Relaxed structures from a DFT study of interstitial Mn in Al7BN8 (Cm)

They can include metastable forms and reference structures, such as a clean host or a free molecule. Learned potentials proposed many of the starting structures, and made any amorphous part.

A periodic cell (Al42B6MnN48, charge -3, net moment 4 μB), relaxed in DD-RSH-CAM with forces of up to 0.23 eV/Å left:
97
Lattice="9.7657 0 0.0055 4.8829 -9.1373 0.0027 -0.0177 0 -10.5579" pbc="T T T"
N 3.156 -0.015 -10.55
Al 5.04 -0.018 -10.552
Al 4.931 -6.101 -10.496
Al 9.993 -6.093 -10.444
N 12.803 -6.078 -10.417
N 8.195 -6.103 -10.156
N 5.546 -1.561 -9.666
Al 7.425 -1.561 -9.674
N 10.437 -1.502 -9.66
Al 7.433 -7.655 -9.598
N 10.479 -7.68 -9.609
N 5.521 -7.64 -9.64
Al 12.318 -7.632 -9.607
N 5.521 -4.569 -9.647
Al 7.428 -4.557 -9.601
Al 2.581 -4.497 -9.583
N 10.489 -4.517 -9.609
Al 2.57 -1.559 -9.649
Al 9.861 -7.662 -7.868
Al 4.998 -7.611 -7.854
Al 4.956 -4.564 -7.868
Al 9.885 -4.555 -7.869
Al 4.957 -1.547 -7.9
Al 9.896 -1.536 -7.89
N 12.858 -7.54 -7.77
N 7.96 -4.391 -7.755
N 7.978 -1.653 -7.842
N 3.054 -1.286 -7.784
N 7.946 -7.771 -7.749
N 3.061 -4.834 -7.715
Al 2.578 -3.041 -7.108
B 7.403 -9.128 -7.001
N 5.597 -6.087 -7.012
Al 7.435 -6.084 -6.99
N 10.608 -6.124 -7.042
B 12.281 -6.129 -7
B 7.4 -3.057 -7.005
N 5.76 -3.044 -7.038
N 10.485 -3.038 -7.019
N 0.846 -0.004 -7.038
N 5.578 -0.042 -7.012
Al 7.417 -0.047 -7.006
N 7.894 -3.026 -5.472
N 2.999 -0.015 -5.453
N 12.826 -6.129 -5.403
Al 4.945 -6.1 -5.291
Al 9.926 -6.109 -5.291
Al 9.794 -3.065 -5.312
N 3.188 -3.024 -5.345
Al 5.054 -3.023 -5.311
Al 0.17 -0.036 -5.305
Al 4.894 -0.003 -5.3
N 8.065 -0.048 -5.288
N 8.039 -6.098 -5.24
N 10.485 -7.645 -4.461
N 10.486 -4.565 -4.481
Al 2.552 -4.531 -4.489
Al 12.314 -7.681 -4.436
N 5.517 -7.632 -4.392
Al 7.427 -7.634 -4.361
N 5.519 -4.563 -4.399
Al 7.429 -4.558 -4.379
Al 2.533 -1.561 -4.409
N 10.409 -1.573 -4.377
N 5.532 -1.495 -4.371
Al 7.417 -1.513 -4.373
N 8.28 -7.964 -2.782
N 8.283 -4.22 -2.807
Al 4.838 -7.758 -2.668
Al 10.085 -4.497 -2.665
Al 4.824 -4.43 -2.679
N 12.703 -7.867 -2.581
Al 10.078 -7.697 -2.647
N 2.927 -4.341 -2.636
N 3.061 -1.695 -2.568
Al 9.849 -1.551 -2.596
Al 4.961 -1.515 -2.596
N 7.943 -1.358 -2.52
N 4.646 -6.093 -1.85
B 6.056 -6.087 -1.826
B 2.489 -3.002 -1.8
N 5.57 -3.038 -1.753
B 7.364 -0.053 -1.787
N 0.692 -0.024 -1.76
Mn 7.934 -6.093 -1.73
N 10.481 -6.095 -1.728
Al 12.456 -6.083 -1.708
Al 7.431 -3.03 -1.745
N 10.663 -2.992 -1.731
N 5.79 -0.069 -1.716
Al 2.557 -0.049 -1.75
N 3.049 -3.044 -0.267
N 7.959 -0.013 -0.118
Al 4.918 -3.062 -0.011
N 8.061 -3.069 0.004
Al 9.954 -3.046 0.002
Al 0.075 -0.009 -0.022

A periodic cell (Al42B6MnN48, charge +4, net moment 3 μB), relaxed in HSE06 with forces of up to 0.20 eV/Å left:
97
Lattice="9.7657 0 0.0055 4.8829 -9.1373 0.0027 -0.0177 0 -10.5579" pbc="T T T"
N 7.954 -9.119 -10.55
Al 9.781 -6.062 -10.526
N 12.873 -6.084 -10.519
Al 4.966 -6.037 -10.478
Al 9.884 -3.052 -10.494
Al 4.901 -3.021 -10.53
N 8.011 -2.973 -10.513
Al 9.819 -9.123 -10.448
N 5.473 -7.614 -9.69
Al 7.351 -7.606 -9.657
Al 2.478 -1.497 -9.653
N 10.353 -1.456 -9.702
N 10.338 -7.567 -9.605
Al 12.21 -7.52 -9.563
Al 2.498 -4.579 -9.618
N 10.386 -4.578 -9.607
N 5.491 -4.512 -9.59
Al 7.365 -4.438 -9.559
N 5.483 -1.521 -9.61
Al 7.343 -1.509 -9.603
Al 4.954 -7.575 -7.896
Al 9.832 -1.54 -7.912
N 7.917 -7.736 -7.824
Al 9.831 -7.609 -7.825
N 12.806 -7.474 -7.751
N 3.029 -4.714 -7.776
Al 4.944 -4.581 -7.816
Al 9.847 -4.545 -7.837
N 7.923 -4.413 -7.763
N 7.929 -1.617 -7.769
Al 4.971 -1.519 -7.836
N 3.047 -1.395 -7.838
N 5.734 -9.13 -7.143
B 2.494 -0.031 -7.112
N 10.464 -9.13 -6.975
Al 12.296 -9.122 -6.963
N 5.532 -6.11 -6.952
Al 7.37 -6.079 -6.994
N 10.591 -6.075 -6.995
B 12.209 -6.057 -6.992
N 5.718 -3.05 -6.992
B 7.335 -3.082 -6.982
Al 2.506 -3.044 -6.996
N 10.434 -3.016 -6.998
N 2.973 -0.064 -5.535
N 12.718 -6.081 -5.371
N 7.863 -3.082 -5.431
Al 0.314 -0.015 -5.434
N 7.996 -6.089 -5.251
Al 9.868 -6.049 -5.269
N 3.148 -3.076 -5.268
Al 5.016 -3.08 -5.256
Al 9.756 -3.039 -5.301
Al 4.873 -0.033 -5.311
Al 4.845 -6.102 -5.244
N 12.986 -9.109 -5.098
Al 7.508 -7.688 -4.554
Al 7.345 -1.595 -4.452
N 10.269 -7.64 -4.373
Al 12.092 -7.568 -4.441
Al 2.485 -4.529 -4.352
Al 2.571 -1.575 -4.419
N 10.441 -1.497 -4.379
N 5.445 -7.662 -4.265
N 5.507 -4.62 -4.325
Al 7.376 -4.611 -4.342
N 10.353 -4.515 -4.327
N 5.49 -1.502 -4.339
Mn 13.858 -8.999 -3.23
N 7.857 -7.883 -2.737
N 8.219 -1.564 -2.75
Al 9.727 -7.64 -2.594
Al 4.965 -4.489 -2.571
Al 10.149 -1.808 -2.589
Al 4.958 -1.536 -2.564
N 12.606 -7.849 -2.492
Al 6.048 -7.431 -2.509
Al 9.859 -4.641 -2.548
N 3.074 -4.485 -2.503
N 3.016 -1.795 -2.527
N 7.949 -4.64 -2.424
N 0.587 0.001 -1.837
N 10.524 -9.11 -1.662
N 10.412 -6.173 -1.721
Al 12.266 -6.066 -1.67
B 2.529 -3.165 -1.668
N 5.605 -2.989 -1.705
Al 7.443 -2.93 -1.684
Al 2.566 -0.222 -1.704
N 5.841 -5.881 -1.61
N 10.687 -3.209 -1.646
B 11.963 -8.819 -1.44
B 7.302 -5.547 -1.401
N 12.674 -9.058 -0.126
N 7.896 -5.966 -0.09
N 3.028 -3.056 -0.12
Al 14.599 -9.095 -0.033

A periodic cell (Al42B6MnN48, charge -3, net moment 4 μB), relaxed in HSE06 with forces of up to 0.21 eV/Å left:
97
Lattice="9.7657 0 0.0055 4.8829 -9.1373 0.0027 -0.0177 0 -10.5579" pbc="T T T"
N 8.047 -3.066 -10.552
Al 5.039 -0.017 -10.553
Al 4.943 -6.1 -10.497
Al 9.986 -6.093 -10.464
N 3.156 -0.022 -10.546
N 12.819 -6.075 -10.42
N 8.19 -6.104 -10.182
N 5.547 -1.56 -9.665
Al 7.427 -1.56 -9.671
N 10.44 -1.502 -9.659
Al 7.434 -7.654 -9.609
N 10.479 -7.675 -9.613
N 5.523 -7.641 -9.641
Al 12.321 -7.629 -9.611
N 5.527 -4.568 -9.648
Al 7.431 -4.558 -9.611
Al 2.587 -4.494 -9.582
N 10.492 -4.523 -9.614
Al 2.573 -1.567 -9.644
Al 9.859 -7.66 -7.871
Al 4.997 -7.61 -7.855
Al 4.953 -4.559 -7.871
Al 9.886 -4.558 -7.874
Al 4.952 -1.551 -7.901
Al 9.896 -1.537 -7.889
N 7.945 -7.769 -7.755
N 12.856 -7.538 -7.77
N 7.961 -4.392 -7.759
N 7.977 -1.656 -7.837
N 3.052 -1.281 -7.779
N 3.06 -4.84 -7.713
Al 2.583 -3.043 -7.116
B 7.401 -9.121 -6.999
N 5.594 -6.082 -7.015
Al 7.435 -6.083 -6.996
N 10.611 -6.125 -7.043
B 12.279 -6.138 -7
B 7.404 -3.057 -7.006
N 5.765 -3.044 -7.04
N 10.487 -3.04 -7.019
N 0.847 -0.002 -7.04
N 5.575 -0.043 -7.015
Al 7.416 -0.047 -7.004
N 7.893 -3.031 -5.468
N 12.824 -6.131 -5.403
N 2.996 -0.009 -5.448
Al 4.944 -6.099 -5.291
Al 9.925 -6.11 -5.292
Al 9.794 -3.067 -5.312
N 3.19 -3.024 -5.348
Al 5.059 -3.023 -5.313
Al 0.173 -0.035 -5.305
Al 4.893 -0.001 -5.3
N 8.067 -0.048 -5.285
N 8.04 -6.097 -5.248
N 10.479 -7.645 -4.453
N 10.482 -4.566 -4.476
Al 2.549 -4.531 -4.49
Al 12.31 -7.682 -4.432
N 5.518 -7.629 -4.387
Al 7.426 -7.622 -4.353
N 5.521 -4.564 -4.396
Al 7.429 -4.568 -4.37
Al 2.534 -1.56 -4.41
N 10.409 -1.573 -4.376
N 5.53 -1.494 -4.37
Al 7.417 -1.517 -4.37
N 8.268 -7.932 -2.764
N 8.273 -4.253 -2.788
Al 4.831 -7.765 -2.671
Al 10.076 -4.511 -2.656
Al 4.814 -4.418 -2.686
N 12.707 -7.87 -2.577
Al 10.067 -7.682 -2.635
N 2.929 -4.339 -2.638
N 3.061 -1.689 -2.568
Al 9.849 -1.553 -2.595
Al 4.963 -1.512 -2.593
N 7.942 -1.364 -2.519
N 4.674 -6.088 -1.866
B 6.078 -6.086 -1.826
B 2.488 -3.003 -1.804
B 7.365 -0.054 -1.785
N 0.694 -0.022 -1.759
Mn 7.868 -6.096 -1.724
N 10.515 -6.095 -1.729
Al 12.459 -6.083 -1.708
N 5.57 -3.041 -1.75
Al 7.431 -3.043 -1.74
N 10.661 -2.995 -1.732
N 5.789 -0.065 -1.717
Al 2.558 -0.039 -1.745
N 3.048 -3.045 -0.272
N 7.958 -0.014 -0.118
Al 4.916 -3.062 -0.007
Al 9.957 -3.048 0.002
Al 0.074 -0.009 -0.021

A periodic cell (Al42B6MnN48, charge +1, net moment 4 μB), relaxed in HSE06:
97
Lattice="9.7657 0 0.0055 4.8829 -9.1373 0.0027 -0.0177 0 -10.5579" pbc="T T T"
Al 9.9 -9.114 -10.545
Al 5.016 -6.109 -10.548
N 8.026 -3.043 -10.492
Al 7.37 -4.672 -9.786
Al 7.37 -1.414 -9.786
Al 7.391 -7.672 -9.65
Al 2.556 -4.585 -9.714
N 10.471 -4.604 -9.739
Al 2.556 -1.502 -9.714
N 10.471 -1.482 -9.74
N 5.505 -7.645 -9.633
N 10.388 -7.577 -9.632
Al 12.274 -7.552 -9.648
N 5.5 -4.549 -9.62
N 5.5 -1.537 -9.621
N 8.157 -4.948 -8.113
N 8.159 -1.138 -8.113
Al 10.039 -4.745 -7.969
Al 10.041 -1.341 -7.968
Al 9.842 -7.653 -7.86
Al 4.958 -7.57 -7.862
Al 4.912 -4.591 -7.851
Mn 8.191 -3.043 -7.916
Al 4.912 -1.496 -7.851
N 7.937 -7.841 -7.787
N 12.819 -7.383 -7.785
N 2.999 -4.662 -7.821
N 3.001 -1.429 -7.823
N 10.284 -3.044 -7.092
N 5.766 -9.063 -6.988
B 7.36 -9.105 -6.984
Al 12.285 -9.024 -7.014
Al 7.402 -6.2 -7.016
N 10.648 -6.159 -6.986
N 5.56 -6.063 -6.994
B 12.244 -6.114 -6.985
Al 2.435 -3.044 -7.006
N 5.561 -0.022 -6.996
N 5.518 -3.042 -6.835
B 6.92 -3.043 -6.47
N 12.75 -6.076 -5.406
N 2.984 -0.01 -5.412
Al 4.985 -9.123 -5.27
Al 4.874 -6.085 -5.279
N 7.99 -6.082 -5.271
Al 9.868 -6.1 -5.268
N 2.994 -3.043 -5.253
Al 9.714 -3.043 -5.297
Al 4.874 -0.001 -5.281
N 7.99 -0.003 -5.272
N 7.734 -3.043 -5.239
Al 4.825 -3.042 -5.101
N 5.491 -7.585 -4.376
Al 7.37 -7.595 -4.389
N 10.373 -7.638 -4.375
Al 12.252 -7.627 -4.387
Al 2.438 -4.552 -4.366
N 10.323 -4.539 -4.387
Al 2.437 -1.534 -4.366
N 10.323 -1.547 -4.388
Al 7.318 -4.664 -4.282
N 5.444 -4.597 -4.322
N 5.445 -1.487 -4.322
Al 7.319 -1.422 -4.282
N 12.803 -7.729 -2.562
Al 4.954 -7.618 -2.602
Al 9.837 -7.606 -2.6
N 7.921 -7.495 -2.564
Al 9.834 -4.583 -2.59
Al 9.836 -1.503 -2.59
N 7.921 -4.714 -2.495
Al 4.938 -4.565 -2.543
N 3.023 -4.428 -2.535
N 3.023 -1.657 -2.536
Al 4.938 -1.52 -2.544
N 7.922 -1.373 -2.495
N 5.556 -9.124 -1.753
N 10.438 -6.098 -1.751
B 2.467 -3.044 -1.756
N 10.596 -3.043 -1.773
Al 7.39 -9.131 -1.725
N 10.599 -9.121 -1.741
B 12.238 -9.085 -1.742
N 5.716 -6.101 -1.743
B 7.355 -6.139 -1.744
Al 12.273 -6.093 -1.723
N 5.566 -3.042 -1.713
Al 7.404 -3.043 -1.7
N 12.763 -9.06 -0.223
N 7.88 -6.164 -0.226
N 3.04 -3.043 -0.174
Al 4.904 -9.12 -0.04
N 8.059 -9.131 -0.01
Al 9.787 -6.103 -0.038
N 12.941 -6.092 -0.008
Al 4.925 -3.043 0.001
Al 9.956 -3.043 -0.01

A periodic cell (Al42B6MnN48, charge +4, net moment 3 μB), relaxed in DD-RSH-CAM with forces of up to 0.16 eV/Å left:
97
Lattice="9.7657 0 0.0055 4.8829 -9.1373 0.0027 -0.0177 0 -10.5579" pbc="T T T"
N 7.947 -9.117 -10.545
Al 9.769 -6.06 -10.522
N 12.873 -6.074 -10.512
Al 4.967 -6.035 -10.471
Al 4.9 -3.019 -10.531
N 8.01 -2.971 -10.513
Al 9.883 -3.049 -10.498
Al 9.804 -9.121 -10.436
N 5.468 -7.613 -9.684
Al 7.343 -7.609 -9.651
Al 2.472 -1.495 -9.652
N 10.35 -1.456 -9.7
N 10.336 -7.564 -9.607
Al 12.209 -7.512 -9.562
Al 2.496 -4.574 -9.613
N 10.386 -4.577 -9.613
N 5.489 -4.509 -9.59
Al 7.361 -4.43 -9.56
N 5.483 -1.519 -9.613
Al 7.343 -1.51 -9.605
Al 4.956 -7.578 -7.89
Al 9.836 -1.545 -7.911
N 7.921 -7.737 -7.823
Al 9.835 -7.616 -7.825
N 12.807 -7.477 -7.754
N 3.032 -4.712 -7.777
Al 4.946 -4.583 -7.816
Al 9.848 -4.546 -7.844
N 7.924 -4.419 -7.768
N 7.933 -1.619 -7.773
Al 4.975 -1.519 -7.839
N 3.05 -1.399 -7.839
N 5.732 -9.134 -7.134
B 2.495 -0.035 -7.11
N 10.468 -9.134 -6.976
Al 12.299 -9.128 -6.963
N 5.529 -6.11 -6.953
Al 7.364 -6.081 -6.993
N 10.588 -6.076 -6.995
B 12.208 -6.056 -6.993
N 5.719 -3.051 -6.992
B 7.337 -3.086 -6.983
Al 2.505 -3.047 -6.993
N 10.435 -3.025 -7.006
N 2.982 -0.071 -5.534
N 12.724 -6.083 -5.37
N 7.871 -3.087 -5.433
Al 0.323 -0.036 -5.42
N 7.994 -6.09 -5.255
Al 9.86 -6.051 -5.271
N 3.163 -3.086 -5.274
Al 5.025 -3.083 -5.254
Al 9.768 -3.049 -5.306
Al 4.878 -0.043 -5.314
Al 4.854 -6.107 -5.243
N 12.984 -9.109 -5.104
Al 7.517 -7.693 -4.561
Al 12.079 -7.575 -4.476
Al 7.362 -1.599 -4.452
N 10.265 -7.643 -4.381
Al 2.487 -4.528 -4.355
Al 2.577 -1.591 -4.427
N 10.471 -1.532 -4.404
N 5.465 -7.662 -4.263
N 5.509 -4.623 -4.324
Al 7.375 -4.614 -4.346
N 10.356 -4.527 -4.328
N 5.501 -1.506 -4.34
Mn 13.86 -8.967 -3.213
N 8.231 -1.596 -2.759
N 7.871 -7.89 -2.742
Al 9.732 -7.635 -2.6
Al 9.851 -4.633 -2.553
Al 4.972 -4.486 -2.57
Al 10.157 -1.803 -2.616
Al 4.961 -1.545 -2.569
N 12.486 -7.794 -2.47
Al 6.083 -7.425 -2.512
N 3.078 -4.481 -2.501
N 3.023 -1.79 -2.529
N 7.946 -4.641 -2.418
N 5.479 -9.123 -1.828
N 10.396 -6.163 -1.718
B 2.528 -3.159 -1.668
N 10.687 -3.202 -1.653
N 5.607 -2.99 -1.702
Al 7.446 -2.928 -1.684
Al 2.573 -0.224 -1.702
N 10.499 -9.112 -1.65
Al 12.239 -6.021 -1.643
N 5.843 -5.883 -1.606
B 11.925 -8.804 -1.416
B 7.299 -5.543 -1.393
N 12.674 -9.052 -0.13
N 7.889 -5.963 -0.084
N 3.027 -3.053 -0.12
Al 14.609 -9.095 -0.032

A periodic cell (Al42B6MnN48, charge +2, net moment 5 μB), relaxed in DD-RSH-CAM with forces of up to 0.12 eV/Å left:
97
Lattice="9.7657 0 0.0055 4.8829 -9.1373 0.0027 -0.0177 0 -10.5579" pbc="T T T"
N 7.951 -9.114 -10.509
N 12.843 -6.051 -10.497
Al 4.938 -6.041 -10.473
Al 9.732 -6.04 -10.506
Al 4.878 -3.015 -10.522
N 7.994 -2.976 -10.512
Al 9.871 -3.031 -10.5
Al 9.797 -9.114 -10.422
N 5.446 -7.607 -9.653
N 10.33 -1.453 -9.661
Al 7.322 -7.61 -9.634
N 10.325 -7.547 -9.595
Al 12.203 -7.499 -9.552
Al 2.475 -4.56 -9.6
N 10.364 -4.558 -9.595
N 5.467 -4.509 -9.585
Al 7.339 -4.43 -9.559
Al 2.453 -1.484 -9.629
N 5.476 -1.518 -9.604
Al 7.34 -1.493 -9.62
Al 4.941 -7.582 -7.857
Al 9.817 -1.526 -7.873
N 7.9 -7.72 -7.808
Al 9.815 -7.604 -7.815
N 3.016 -4.697 -7.764
Al 4.926 -4.572 -7.811
Al 9.828 -4.535 -7.829
N 7.906 -4.414 -7.774
N 7.914 -1.612 -7.782
Al 4.959 -1.511 -7.831
N 3.03 -1.398 -7.819
N 12.79 -7.459 -7.744
N 5.71 -9.127 -7.066
B 2.472 -0.034 -7.056
N 10.445 -9.125 -6.985
N 5.517 -6.09 -6.955
Al 7.354 -6.066 -6.984
N 10.578 -6.067 -6.988
B 12.202 -6.058 -6.971
B 7.328 -3.072 -6.979
Al 2.491 -3.04 -6.971
N 5.7 -3.043 -6.99
N 10.421 -3.021 -6.989
Al 12.281 -9.118 -6.941
N 7.854 -3.084 -5.456
N 3.007 -0.065 -5.527
N 12.715 -6.08 -5.351
N 7.994 -6.074 -5.257
Al 9.853 -6.042 -5.262
N 3.152 -3.075 -5.256
Al 9.756 -3.034 -5.281
Al 0.232 -0.006 -5.332
Al 4.886 -0.032 -5.302
N 12.926 -9.1 -5.15
Al 4.862 -6.105 -5.23
Al 5.016 -3.07 -5.242
Al 7.495 -7.682 -4.556
N 10.244 -7.626 -4.389
Al 12.07 -7.568 -4.396
Al 2.572 -1.568 -4.405
Al 7.383 -1.598 -4.432
N 10.484 -1.539 -4.408
N 5.555 -7.609 -4.321
N 5.498 -4.606 -4.313
Al 7.366 -4.607 -4.337
Al 2.478 -4.523 -4.336
N 10.344 -4.522 -4.312
N 5.505 -1.502 -4.333
Mn 13.729 -8.932 -3.02
N 8.217 -1.78 -2.787
N 7.884 -7.887 -2.732
Al 9.746 -7.607 -2.589
Al 4.95 -4.511 -2.554
Al 10.095 -1.775 -2.622
Al 4.974 -1.544 -2.556
Al 6.058 -7.488 -2.53
Al 9.813 -4.594 -2.533
N 3.055 -4.468 -2.487
N 3.058 -1.793 -2.515
N 12.391 -7.678 -2.424
N 7.907 -4.698 -2.412
N 0.704 -0.032 -1.753
N 10.324 -6.101 -1.678
N 10.683 -3.166 -1.651
B 2.516 -3.134 -1.675
N 5.583 -3.014 -1.683
Al 7.425 -2.984 -1.696
Al 2.583 -0.226 -1.682
N 10.464 -9.106 -1.629
Al 12.179 -6.016 -1.64
N 5.813 -5.93 -1.605
B 11.873 -8.684 -1.426
B 7.271 -5.595 -1.399
N 12.657 -9.019 -0.133
N 7.851 -5.972 -0.058
N 3.009 -3.036 -0.092
Al 14.616 -9.092 -0.028
